{"compound": "Pt3Cu", "space_group": "P4/mmm", "system": "(110) surface, 3.9 Å film", "method": "hybrid DFT (HSE06)", "remark": "doubtful: it includes the strain energy of another functional's geometry", "surface energy γ [J/m²]": 2.04}
{"compound": "BeAg₂SnS₄ (beryllium silver tin sulfide)", "space_group": "I4̄2m, #121", "system": "(100)-oriented surface, 10.5 Å thick layer", "method": "PET-OMat-S (machine-learned potential)", "surface energy γ [J/m²]": 0.63}
{"compound": "Ta-Nb compound Ta₈Nb₅", "space_group": "P1̄, #2", "system": "(100)-oriented surface, 15.7 Å thick layer", "method": "hybrid DFT (HSE06)", "remark": "doubtful: it includes the strain energy of another functional's geometry", "surface energy γ [J/m²]": 2.63}
{"compound": "Ag₂CuSnSe₄ (silver copper tin selenide)", "space_group": "I4̄2m, #121", "system": "(100)-oriented surface, 14.2 Å thick layer", "method": "BEEF-vdW", "remark": "doubtful: it includes the strain energy of another functional's geometry", "surface energy γ [J/m²]": 0.44}
{"compound": "KNa₂P (potassium sodium phosphide)", "space_group": "Pmmn, #59", "system": "(010)-oriented surface, 16.0 Å thick layer", "method": "DFT (r2SCAN)", "surface energy γ [J/m²]": 0.34}
{"compound": "(110)-oriented La₂OSe₂ surface", "space_group": "Cmc2₁, #36", "system": "12.0 Å thick layer", "method": "PBEsol+D3(BJ)", "remark": "doubtful: it includes the strain energy of another functional's geometry", "surface energy γ [J/m²]": 1.37}
{"compound": "Fe-Co-Ni compound FeCo₄Ni₈", "space_group": "C2/m, #12", "system": "(100)-oriented surface, 7.8 Å thick layer", "method": "PET-OMat-S (machine-learned potential)", "surface energy γ [J/m²]": 2.60}
{"compound": "(100)-oriented Hf₂N₂O surface", "space_group": "C2/m, #12", "system": "4.4 Å thick layer", "method": "DFT (r2SCAN)", "surface energy γ [J/m²]": 2.09}
{"compound": "KZrF₅ (potassium zirconium fluoride)", "space_group": "Immm, #71", "system": "(001)-oriented surface, 13.7 Å thick layer", "method": "vdW-DF2", "remark": "doubtful: it includes the strain energy of another functional's geometry", "surface energy γ [J/m²]": 0.21}
{"compound": "TiNbAlN (titanium niobium aluminum nitride)", "space_group": "P6̄m2, #187", "system": "(112̄0)-oriented surface, 6.0 Å thick layer", "method": "r²SCAN+SOC", "surface energy γ [J/m²]": 2.30}
{"compound": "Mg-Ta-Rh compound MgTaRh₂", "space_group": "I4/mmm, #139", "system": "(100)-oriented surface, 4.2 Å thick layer", "method": "hybrid DFT (HSE06)", "remark": "doubtful: it includes the strain energy of another functional's geometry", "surface energy γ [J/m²]": 1.91}
{"compound": "Y₂HfN₃ (yttrium hafnium nitride)", "space_group": "P3̄m1, #164", "system": "(101̄0)-oriented surface, 8.6 Å thick layer", "method": "BEEF-vdW", "remark": "doubtful: it includes the strain energy of another functional's geometry", "surface energy γ [J/m²]": 2.23}
{"compound": "Hf₂WSi₂ (hafnium tungsten silicide)", "space_group": "P4/mbm, #127", "system": "(100)-oriented surface, 13.2 Å thick layer", "method": "DFT (PBEsol)", "surface energy γ [J/m²]": 2.80}
{"compound": "TiRuRhAl", "space_group": "F-43m", "system": "(110) surface, 8.5 Å film", "method": "WC", "remark": "doubtful: it includes the strain energy of another functional's geometry", "surface energy γ [J/m²]": 2.59}
{"compound": "Ru-Co-Ni compound Ru₂CoNi", "space_group": "R3̄m, #166", "system": "(112̄0)-oriented surface, 3.9 Å thick layer", "method": "DFT (PBEsol)", "surface energy γ [J/m²]": 3.00}
{"compound": "(110)-oriented Mg₃BN₃ surface", "space_group": "P4/mmm, #123", "system": "8.7 Å thick layer", "method": "DFT (r2SCAN)", "surface energy γ [J/m²]": 0.82}
{"compound": "Fe-Pd-Cu compound FePd₃Cu", "space_group": "Cmcm, #63", "system": "(100)-oriented surface, 5.8 Å thick layer", "method": "DFT-LDA", "remark": "doubtful: it includes the strain energy of another functional's geometry", "surface energy γ [J/m²]": 2.31}
{"compound": "Nb-Cr-Fe compound Nb₅Cr₄Fe", "space_group": "P4/mmm, #123", "system": "(110)-oriented surface, 6.5 Å thick layer", "method": "r²SCAN+rVV10", "remark": "doubtful: it includes the strain energy of another functional's geometry", "surface energy γ [J/m²]": 2.62}
{"compound": "Y₂Sb (yttrium antimonide)", "space_group": "P4/nmm, #129", "system": "(100)-oriented surface, 11.0 Å thick layer", "method": "PET-MAD-S 1.6 (machine-learned potential)", "surface energy γ [J/m²]": 1.02}
{"compound": "Ni₂AgSi (nickel silver silicide)", "space_group": "P4/mmm, #123", "system": "(110)-oriented surface, 7.7 Å thick layer", "method": "DFT (r2SCAN)", "surface energy γ [J/m²]": 1.41}
{"compound": "LiCaAs (lithium calcium arsenide)", "space_group": "Pnma, #62", "system": "(001)-oriented surface, 11.8 Å thick layer", "method": "DFT (r2SCAN)", "surface energy γ [J/m²]": 0.88}
{"compound": "Nb₈Ge (niobium germanide)", "space_group": "Fmmm, #69", "system": "(010)-oriented surface, 9.7 Å thick layer", "method": "r²SCAN+rVV10", "surface energy γ [J/m²]": 2.99}
{"compound": "Mg5Zn4", "space_group": "I4/mmm", "system": "(100) surface, 4.4 Å film", "method": "DFT (PBEsol)", "surface energy γ [J/m²]": 0.85}
{"compound": "Ta-Pt compound TaPt₅", "space_group": "Cmmm, #65", "system": "(010)-oriented surface, 17.7 Å thick layer", "method": "DFT (PBEsol)", "surface energy γ [J/m²]": 1.87}